First-principles data

compound  space group  case  method  result
anti-NiAs-type niobium(III) nitride  -  -  r2SCAN+rVV10  DOS within ~0.2 eV of E<sub>F</sub> 0.180 states/eV per atom; average Fermi velocity 4.551 10⁵ m/s
gamma-nickel(111)  -  film thickness 6.0 Å  r2SCAN  DOS within ~0.2 eV of E<sub>F</sub> 0.995 states/eV per atom; degree of spin polarisation around E<sub>F</sub> -70.71 %; largest on-site spin moment 0.795 μ_B
FeNiB2  Pmc21  (010) surface, 11.7 Å film  PBEsol  DOS within ~0.2 eV of E<sub>F</sub> 0.514 states/eV per atom; degree of spin polarisation around E<sub>F</sub> -22.63 %; largest on-site spin moment 1.198 μ_B
monoclinic Mo<sub>2</sub>S<sub>4</sub>Se<sub>2</sub>V  No. 8  nanosheet, 2 layers thick  PBE+D3(BJ)  DOS within ~0.2 eV of E<sub>F</sub> 0.403 states/eV per atom; degree of spin polarisation around E<sub>F</sub> -9.77 %; largest on-site spin moment 0.447 μ_B